| formula | method | remark | result |
|---|---|---|---|
| dissociation of adsorbed MoO(NH3)Cl2 into adsorbed MoO(NH3)Cl and Cl on Mo/N-terminated β-Mo2N(001) | rev-vdW-DF2 | - | Mo-Cl bond length in the transition state (breaking bond) 3.35 Å; ν‡ (magnitude of the imaginary frequency, fixed slab) 41 cm^-1; net QTAIM charge on the adsorbate in the transition state -1.07 e; E_ZPE(TS) − E_ZPE(IS) -0.01 eV |
| Mo–Cl bond cleavage (MoCl* → Mo* + Cl*) on the Si termination of hexagonal MoSi2(10-11) | rev-vdW-DF2 | - | Mo-Cl bond length in the transition state (breaking bond) 2.89 Å; ν‡ (magnitude of the imaginary frequency, fixed slab) 33 cm^-1; net QTAIM charge on the adsorbate in the transition state -0.63 e; E_ZPE(TS) − E_ZPE(IS) -0.01 eV |
| reaction MoCp2Cl2* + Si(CH3)3* → MoCp2Cl* + SiCl(CH3)3* on Mo(110) | rev-vdW-DF2 | the barrier may be far too high, as the path may not begin at the reactant's lowest pose | Mo-Cl bond length in the transition state (breaking bond) 4.59 Å; length of the forming Cl-Si bond in the transition state 3.46 Å; ν‡ (magnitude of the imaginary frequency, fixed slab) 41 cm^-1; net QTAIM charge on the adsorbate in the transition state -1.34 e; E_ZPE(TS) − E_ZPE(IS) 0.03 eV |